Calculated properties

V2AlC (P63/mmc), lithium diffusion by exchange with a vacancy, substitutional on the Al site, paired with V_Al
functional: optB86b-vdW on r2SCAN geometries
remark: the same calculation in r2SCAN missed its lab check
activation energy of diffusion at a fixed vacancy concentration: 0.93 eV

TaN (P-6m2), yttrium diffusion by exchange with a vacancy, substitutional on the Ta site, paired with V_Ta
functional: PBEsol on r2SCAN geometries
remark: the same calculation in r2SCAN missed its lab check
activation energy of diffusion at a fixed vacancy concentration: 3.02 eV

TiSi (Pnma), Hf migration by the vacancy mechanism, on Ti's site, paired with a vacancy of Ti, axes b < c < a
functional: PBEsol on r2SCAN geometries
remark: the same calculation in r2SCAN missed its lab check
activation energy of diffusion at a fixed vacancy concentration: 3.50 eV

Ru2Al3 (I4/mmm), antimony diffusion by exchange with a vacancy, substitutional on the Al site, paired with V_Al
functional: r2SCAN
remark: this method missed its lab check; an upper bound
activation energy of diffusion at a fixed vacancy concentration: 1.05 eV

TiC (Fm-3m), germanium diffusion by exchange with a vacancy, substitutional on the C site, paired with V_C
functional: optB86b-vdW on r2SCAN geometries
remark: the same calculation in r2SCAN missed its lab check
activation energy of diffusion at a fixed vacancy concentration: 2.57 eV

W2C (P-31m), hafnium diffusion by exchange with a vacancy, substitutional on the W site, paired with V_W
functional: RPBE on r2SCAN geometries
remark: the same calculation in r2SCAN missed its lab check
activation energy of diffusion at a fixed vacancy concentration: 2.95 eV

Ti2AlN (P63/mmc), gallium diffusion by exchange with a vacancy, substitutional on the Al site, paired with V_Al
functional: optB86b-vdW on r2SCAN geometries
remark: the same calculation in r2SCAN missed its lab check
activation energy of diffusion at a fixed vacancy concentration: 0.66 eV

OsAl (Pm-3m), yttrium diffusion by exchange with a vacancy, substitutional on the Al site, paired with V_Al
functional: PBEsol on r2SCAN geometries
remark: the same calculation in r2SCAN missed its lab check; an upper bound
activation energy of diffusion at a fixed vacancy concentration: 3.65 eV

ZrSi2 (Cmcm), hafnium diffusion by exchange with a vacancy, Zr-site substitution with a V_Zr partner, c < a < b setting
functional: PBEsol on r2SCAN geometries
remark: the same calculation in r2SCAN missed its lab check
activation energy of diffusion at a fixed vacancy concentration: 5.50 eV

HfC (Fm-3m), manganese diffusion by exchange with a vacancy, substitutional on the Hf site, paired with V_Hf
functional: r2SCAN
remark: this method missed its lab check; a lower path may be missing
activation energy of diffusion at a fixed vacancy concentration: 4.06 eV

IrAl (Pm-3m), potassium diffusion by exchange with a vacancy, substitutional on the Al site, paired with V_Al
functional: RPBE on r2SCAN geometries
remark: the same calculation in r2SCAN missed its lab check; may not be converged with the cell's size; an upper bound
activation energy of diffusion at a fixed vacancy concentration: 2.26 eV

MoN (Pnma), zinc diffusion by exchange with a vacancy, replacing molybdenum, paired with a molybdenum vacancy, with b < c < a
functional: optB86b-vdW on r2SCAN geometries
remark: the same calculation in r2SCAN missed its lab check; the perfect host can distort, which makes this less sure; a structure wasn't relaxed in its final electronic state
activation energy of diffusion at a fixed vacancy concentration: 2.91 eV

ZrC (Fm-3m), cobalt diffusion by exchange with a vacancy, substitutional on the Zr site, paired with V_Zr
functional: PBEsol on r2SCAN geometries
remark: the same calculation in r2SCAN missed its lab check; a lower path may be missing
activation energy of diffusion at a fixed vacancy concentration: 1.79 eV

Ti2CN (I41/amd), Mg migration by the vacancy mechanism, an ordered alloy, on Ti's site, paired with a vacancy of Ti
functional: r2SCAN
remark: this method missed its lab check
activation energy of diffusion at a fixed vacancy concentration: 4.40 eV

NiAl (Pm-3m), scandium diffusion by exchange with a vacancy, substitutional on the Al site, paired with V_Al
functional: RPBE on r2SCAN geometries
remark: the same calculation in r2SCAN missed its lab check; an upper bound
activation energy of diffusion at a fixed vacancy concentration: 1.55 eV

NbC (Fm-3m), Ge migration by the vacancy mechanism, on C's site, paired with a vacancy of C
functional: RPBE on r2SCAN geometries
remark: the same calculation in r2SCAN missed its lab check; the ideal crystal is unstable in this method
activation energy of diffusion at a fixed vacancy concentration: 3.05 eV